| crystal | case | method | remark | highest filled level relative to the vacuum (on the atom's side) [eV] | lowest empty level relative to the vacuum (on the atom's side) [eV] |
|---|---|---|---|---|---|
| single Mn atom on Se-deficient freestanding monolayer 1T-HfSe₂, one Se atom removed from the top surface | relaxed adsorption geometry, approach from above, periodic sheet of 47 atoms | HSE06+rVV10 on r2SCAN+rVV10 geometries | the spin state depends on the k-mesh | -4.87 | -4.56 |
| lone potassium adatom on suspended monolayer 1H-MoS₂ with one Mo vacancy and its entire first S coordination shell of six atoms also vacant | adsorption geometry, 74-atom sheet under periodic boundary conditions | r2SCAN+rVV10 | - | -5.33 | -4.97 |
| one Pt adatom on free-standing monolayer h-BN with a four-atom hole (one N and its three neighbours) whose 6 rim atoms each carry one H | adsorption geometry, 74-atom sheet under periodic boundary conditions | HSE06+rVV10 on r2SCAN+rVV10 geometries | - | -5.78 | -2.82 |
| one Cu atom on free-standing pristine monolayer GaS | where it lands, in a periodic sheet of 64 atoms | HSE06+rVV10 on r2SCAN+rVV10 geometries | - | -4.02 | -3.53 |
| single Ir adatom on a free-standing h-BN monolayer containing a single B vacancy | adsorption geometry, 71-atom sheet under periodic boundary conditions | HSE06+rVV10 on r2SCAN+rVV10 geometries | - | -5.61 | -2.25 |
| lone ruthenium adatom on suspended monolayer 1H-MoS₂ with one oxygen dopant replacing an S atom of the upper face | relaxed adsorption geometry, approach from above, periodic sheet of 81 atoms | r2SCAN+rVV10 | - | -5.15 | -4.44 |
| single Zn atom on freestanding monolayer 1H-MoSe₂ with a V_Mo defect | adsorption geometry, 80-atom sheet under periodic boundary conditions | HSE06+rVV10 on r2SCAN+rVV10 geometries | - | -5.68 | -4.94 |
| one Ti atom adsorbed on free-standing monolayer h-BN with a six-atom (one-ring) hole whose 6 rim atoms are each capped by one H | adsorption geometry, 72-atom sheet under periodic boundary conditions | r2SCAN+rVV10 | - | -3.30 | -2.09 |